Calculated properties

Task: estimate the HSE06 + spin-orbit coupling result for the interface of Ga0.25Al0.75As with MgS, strained to GaAs (110).
Answer: hole barrier from the first layer into the second 2.48 eV, computed first layer's gap 1.95 eV and computed second layer's gap 4.53 eV

Q: What does HSE06 + spin-orbit coupling give for In0.125Ga0.875N/Al0.25Ga0.75N on GaN(0001) (remark: this method failed a lab check: barrier for holes)?
A: The hole barrier from the first layer into the second is 0.308 eV.

Q: What does a dielectric-dependent hybrid + spin-orbit coupling give for β-In0.25Ga1.75O3/β-Al1.25In0.25Ga0.5O3 on β-In0.25Ga1.75O3(010) (remark: this method failed a lab check: barrier for holes)?
A: The hole barrier from the first layer into the second is 0.0886 eV.

Q: What does HSE06 + spin-orbit coupling give for the interface of GaN with Ga0.75Al0.25N, strained to GaN (0001) (remark: this method failed a lab check: barrier for holes)?
A: The hole barrier from the first layer into the second is 0.182 eV.

Task: estimate the a dielectric-dependent hybrid + spin-orbit coupling result for the interface of β-In0.25Al0.75GaO3 with β-Ga0.5Al1.5O3, strained to β-Al1.25In0.25Ga0.5O3 (−201) (remark: this method failed a lab check: barrier for holes).
Answer: hole barrier from the first layer into the second 0.463 eV

Q: What does a dielectric-dependent hybrid + spin-orbit coupling give for the interface of PbTiO3 with CaSnO3, strained to BaHf0.25Ti0.75O3 (001)?
A: The hole barrier from the first layer into the second is 1.88 eV, the computed first layer's gap is 2.30 eV and the computed second layer's gap is 4.60 eV.

Q: What does HSE06 + spin-orbit coupling give for the interface of Ga0.1875Al0.8125N with Ga0.0625Al0.9375N, strained to AlN (0001) (remark: this method failed a lab check: barrier for holes)?
A: The hole barrier from the first layer into the second is 0.0490 eV.

Q: What does a dielectric-dependent hybrid + spin-orbit coupling give for the interface of KNbO3 with KSbO3, strained to SrTiO3 (001)?
A: The hole barrier from the first layer into the second is 0.371 eV, the computed first layer's gap is 2.98 eV and the computed second layer's gap is 1.44 eV.

Task: estimate the HSE06 + spin-orbit coupling result for the interface of ZnO with Mg0.25Cd0.1875Zn0.5625O, strained to ZnO (10−10) (remark: this method failed a lab check: barrier for holes).
Answer: hole barrier from the first layer into the second 0.201 eV

Q: What does HSE06 + spin-orbit coupling give for the interface of Ge with GaSb0.625As0.375, strained to In0.3125Al0.25Ga0.4375As (110)?
A: The hole barrier from the first layer into the second is 0.0332 eV, the computed first layer's gap is 0.201 eV and the computed second layer's gap is 0.702 eV.

Task: estimate the HSE06 + spin-orbit coupling result for In0.5625Ga0.4375As/In0.5625Al0.4375P on InP(001).
Answer: hole barrier from the first layer into the second 0.531 eV and computed first layer's gap 0.601 eV

Task: estimate the a dielectric-dependent hybrid + spin-orbit coupling result for the interface of β-Ga1.75Al0.25O3 with β-AlGa0.5In0.5O3, strained to β-Ga1.75Al0.25O3 (001) (remark: this method failed a lab check: barrier for holes).
Answer: hole barrier from the first layer into the second -0.0951 eV

Task: estimate the a dielectric-dependent hybrid + spin-orbit coupling result for the interface of β-Al0.25In0.25Ga1.5O3 with β-Ga0.5Al1.5O3, strained to β-Al0.5Ga1.5O3 (−201) (remark: this method failed a lab check: barrier for holes).
Answer: hole barrier from the first layer into the second 0.541 eV

Q: What does a dielectric-dependent hybrid + spin-orbit coupling give for the interface of β-Al0.5In0.25Ga1.25O3 with β-Al1.25In0.25Ga0.5O3, strained to β-Al0.75Ga1.25O3 (−201) (remark: this method failed a lab check: barrier for holes)?
A: The hole barrier from the first layer into the second is 0.294 eV.

Q: What does HSE06 + spin-orbit coupling give for the interface of GaN with Ga0.75In0.25N, strained to GaN (0001) (remark: this method failed a lab check: barrier for holes)?
A: The hole barrier from the first layer into the second is -0.267 eV.

Q: What does a dielectric-dependent hybrid + spin-orbit coupling give for K0.5Ag0.5NbO3/KTaO3 on KTaO3(001)?
A: The hole barrier from the first layer into the second is 0.463 eV, the computed first layer's gap is 2.71 eV and the computed second layer's gap is 3.77 eV.

Task: estimate the HSE06 + spin-orbit coupling result for the interface of Ge with In0.1875Ga0.8125As0.6875Sb0.3125, strained to GaAs0.8125Sb0.1875 (110).
Answer: hole barrier from the first layer into the second 0.187 eV, computed first layer's gap 0.429 eV and computed second layer's gap 0.734 eV

Task: estimate the a dielectric-dependent hybrid + spin-orbit coupling result for the interface of Pb0.5Ba0.5TiO3 with KNb0.5Ta0.5O3, strained to Pb0.5Ba0.5TiO3 (001).
Answer: hole barrier from the first layer into the second 0.915 eV, computed first layer's gap 2.55 eV and computed second layer's gap 3.32 eV

Q: What does HSE06 + spin-orbit coupling give for the interface of Ga0.8125Al0.1875N with Al0.9375In0.0625N, strained to Ga0.8125Al0.1875N (0001) (remark: this method failed a lab check: barrier for holes)?
A: The hole barrier from the first layer into the second is 0.458 eV.

Q: What does HSE06 + spin-orbit coupling give for the interface of Ga0.3125In0.6875As with In0.25Al0.75As0.5625Sb0.4375, strained to In0.75Al0.25As (001)?
A: The hole barrier from the first layer into the second is -0.0104 eV and the computed first layer's gap is 0.405 eV.

Task: estimate the HSE06 + spin-orbit coupling result for the interface of Ge with GaSb0.3125As0.6875, strained to In0.3125Al0.25Ga0.4375As (110).
Answer: hole barrier from the first layer into the second 0.344 eV, computed first layer's gap 0.201 eV and computed second layer's gap 0.816 eV

Task: estimate the a dielectric-dependent hybrid + spin-orbit coupling result for the interface of LaGaO3 with KSbO3, strained to LaGaO3 (001).
Answer: hole barrier from the first layer into the second 0.419 eV, computed first layer's gap 5.82 eV and computed second layer's gap 1.60 eV

Task: estimate the a dielectric-dependent hybrid + spin-orbit coupling result for the interface of NaSbO3 with BiAlO3, strained to LSAT (001).
Answer: hole barrier from the first layer into the second -1.32 eV, computed first layer's gap 3.63 eV and computed second layer's gap 2.88 eV

Task: estimate the a dielectric-dependent hybrid + spin-orbit coupling result for the interface of PbGeO3 with NaSbO3, strained to LaAl0.5Ga0.5O3 (001).
Answer: hole barrier from the first layer into the second 1.81 eV, computed first layer's gap 0.807 eV and computed second layer's gap 3.76 eV